formula	symmetry	method	result
Ni2RhSb	P4/mmm, no. 123	HSE06 hybrid DFT	computed band gap 0.0 eV
DyAgSi	P-62m	r2SCAN meta-GGA	nearest neighbours (Ag–Si) 2.68 Å; nearest neighbours (Dy–Si) 2.93 Å
C6H6BiCl4N3	P-1	r²SCAN+rVV10	energy above hull 212 meV/atom; cohesive energy 4.44 eV/atom; density 2.69 g/cm³; formation energy with spin-orbit coupling -0.294 eV/atom
KCuP2O6	C2/c	HSE06 hybrid DFT	computed band gap 4.6 eV